Simulation summary

Calculations on RbNp2Cl8 [P-1] with HSE06 hybrid DFT yield a theoretical least direct gap of 0.50 eV.